r²SCAN gives Rb2USi4O12 (P-1) a B/G ratio of 1.59, a speed of sound (longitudinal) of 4.00 km s⁻¹, a transverse sound velocity of 2.34 km s⁻¹, a vm of 2.60 km s⁻¹, a ΘD of 309 K and a minimum lattice contribution to the thermal conductivity of 0.77 W/(m K).
r²SCAN gives Ta4NbC4 (I4/m) (remark: metallic, and in good metals electrons carry most of the heat) a B/G ratio of 1.57, a speed of sound (longitudinal) of 6.31 km s⁻¹, a transverse sound velocity of 3.71 km s⁻¹, a vm of 4.11 km s⁻¹, a ΘD of 532 K and a minimum lattice contribution to the thermal conductivity of 1.4 W/(m K).
r2SCAN+U predicts that Sr2CoMoO6 (P21/c) has a B/G ratio of 2.30, a speed of sound (longitudinal) of 6.39 km s⁻¹, a transverse sound velocity of 3.35 km s⁻¹, a vm of 3.75 km s⁻¹, a ΘD of 482 K and a minimum lattice contribution to the thermal conductivity of 1.4 W/(m K).
r²SCAN gives Pd3AuAl4 (R3) (remark: metallic, and in good metals electrons carry most of the heat) a B/G ratio of 2.27, a speed of sound (longitudinal) of 5.41 km s⁻¹, a transverse sound velocity of 2.85 km s⁻¹, a vm of 3.18 km s⁻¹, a ΘD of 386 K and a minimum lattice contribution to the thermal conductivity of 1.0 W/(m K).
r²SCAN gives Ti3Cu2In3 (P-62m) (remark: metallic, and in good metals electrons carry most of the heat) a B/G ratio of 1.71, a speed of sound (longitudinal) of 5.17 km s⁻¹, a transverse sound velocity of 2.96 km s⁻¹, a vm of 3.29 km s⁻¹, a ΘD of 379 K and a minimum lattice contribution to the thermal conductivity of 0.92 W/(m K).
r2SCAN+rVV10 gives LaCoSn2Bi (P4/mmm) (remark: metallic, and in good metals electrons carry most of the heat) a B/G ratio of 2.02, a speed of sound (longitudinal) of 3.81 km s⁻¹, a transverse sound velocity of 2.08 km s⁻¹, a vm of 2.32 km s⁻¹, a ΘD of 236 K and a minimum lattice contribution to the thermal conductivity of 0.52 W/(m K).
r²SCAN predicts that HfZrRh (Cmcm) (remark: metallic, and in good metals electrons carry most of the heat) has a B/G ratio of 2.49, a speed of sound (longitudinal) of 4.57 km s⁻¹, a transverse sound velocity of 2.34 km s⁻¹, a vm of 2.62 km s⁻¹, a ΘD of 293 K and a minimum lattice contribution to the thermal conductivity of 0.72 W/(m K).
r2SCAN+U gives fluor-buergerite (NaFe3Al6Si6O21(BO3)3F) a B/G ratio of 1.55, a speed of sound (longitudinal) of 8.54 km s⁻¹, a transverse sound velocity of 5.02 km s⁻¹, a vm of 5.57 km s⁻¹, a ΘD of 758 K and a minimum lattice contribution to the thermal conductivity of 2.2 W/(m K).